crystal & space group & system & functional & remark & result & measured \\
\hline
defect pyrochlore CsW$_{2}$O$_{6}$ & - & +3% biaxial strain in (001), no Poisson relaxation & PBE & doubtful: the average over energy may be far from the value at the Fermi level itself, and can even change the other way & DOS within ~0.4 eV of E$_{F}$ 0.504 states/eV per atom & - \\
RuAsP & Pmn2$_{1}$, no. 31 & - & PBE & - & average volume per atom 15.9 Å^3/atom & - \\
CaC2-II & C2/c & - & PBEsol & - & static ε$_{r}$ 9.2 & - \\
Pb$_{2}$Se$_{2}$VO$_{8}$Cl & P2$_{1}$, no. 4 & - & RPBE & - & computed band-gap energy 1.43 eV & Pb2Se2VO8Cl (monoclinic): band gap = 2.41 eV \\